Computed values

TaMo5 (Cmmm, #65), at 5 GPa
functional: DFT (PBEsol)
density of states within about 0.2 eV of the Fermi level: 0.499 states/eV per atom

VMnIrNi (Pmmm, #47), ε_[100] = -2%, uniaxial
functional: DFT (r2SCAN)
remark: doubtful
density of states within about 0.2 eV of the Fermi level: 0.783 states/eV per atom
mean Fermi velocity: 3.253 10⁵ m/s
spin polarisation near the Fermi level: -38.85 %
largest spin moment on one atom: 3.394 μB
energy relative to the unstrained cell: 2.457 meV/atom
uniaxial stress, positive in tension: -3.018 GPa

Rh4Ni (I4/m, #87), at 10 GPa
functional: SG4
density of states within about 0.2 eV of the Fermi level: 1.409 states/eV per atom

CaZrIr2 (P4/mmm, #123), (001) biaxial strain, ε = -1.5%
functional: SOGGA
remark: doubtful
density of states within about 0.2 eV of the Fermi level: 0.347 states/eV per atom
mean Fermi velocity: 6.527 10⁵ m/s

RbLi2Bi (R3m)
functional: DFT (PBEsol)
density of states within about 0.2 eV of the Fermi level: 0.054 states/eV per atom
shear modulus (Hill average): 7.09 GPa
Young's modulus (Hill average): 18.42 GPa
elastic constant C11: 47.08 GPa
elastic constant C12: 7.38 GPa
elastic constant C13: 0.87 GPa

BaLa2Cu (P4mm)
functional: LDA (VWN)
density of states within about 0.2 eV of the Fermi level: 1.330 states/eV per atom
mean Fermi velocity: 2.749 10⁵ m/s

ordered Zr0.75Hf0.25Zn (P4/mmm, #123)
functional: DFT (r2SCAN)
density of states within about 0.2 eV of the Fermi level: 0.246 states/eV per atom

HfPtPdAg (I-4m2, #119)
functional: DFT (r2SCAN)
density of states within about 0.2 eV of the Fermi level: 0.340 states/eV per atom
mean Fermi velocity: 5.962 10⁵ m/s

Mo3TiC2Ge2 (P3m1, #156)
functional: vdW-DF2
remark: doubtful
density of states within about 0.2 eV of the Fermi level: 0.510 states/eV per atom

SrAuCuGe2 (I-4m2, #119)
functional: optB88-vdW
density of states within about 0.2 eV of the Fermi level: 0.328 states/eV per atom

YRhInGa4 (P4/mmm, #123)
functional: DFT (r2SCAN)
density of states within about 0.2 eV of the Fermi level: 0.252 states/eV per atom

Ba2BiO6 (Fm-3m, #225)
functional: r2SCAN+rVV10
remark: doubtful: a missing or small moment may come from starting with too little spin, or none
density of states within about 0.2 eV of the Fermi level: 1.314 states/eV per atom